First-principles data

crystal	space group	theory	remark	highest-frequency Γ mode without LO–TO splitting [1/cm]
Cl6NiSr	R-3	DFT-PBEsol	without LO-TO splitting	352
Ba2Li4S5SeSn2Te2	Cm	PET-OMat-S+D3(BJ) (machine-learned potential)	without LO-TO splitting	387
Pb2Y	I41/amd	DFT (LDA)	without LO-TO splitting	128
Co6Pd5Ni	Immm	PET-OMat-S (machine-learned potential)	doubtful: it relaxed to a cell whose proportions differ from the given one's by over 8%; without LO-TO splitting	234
Br2Cl4KNiSb	C2	PET-OMat-S (machine-learned potential)	without LO-TO splitting	233
AsCoSc2	Amm2	MACE-MPA-0 (machine-learned potential)	without LO-TO splitting	216
AlCu4Y5	P4/mmm	DFT-PBEsol	without LO-TO splitting	248
MoNb	Pm-3m	DFT-HSE06	without LO-TO splitting	262
C2CdN2S2	C2/c	PET-OMAD-S (machine-learned potential)	without LO-TO splitting	2032
Ca3Cu2O5	Immm	SevenNet-l3i5 (machine-learned potential)	without LO-TO splitting	585
Bi6Se5	C2/m	DFT-PBEsol	without LO-TO splitting	130
Cd2HgS2Te	I-4m2	PET-OMat-S (machine-learned potential)	without LO-TO splitting	245